Simulation summary

Within TM, C$_{6}$H$_{8}$Tl$_{2}$O$_{4}$ in P-1 is found to have a mean electron mass of 0.84 m_e.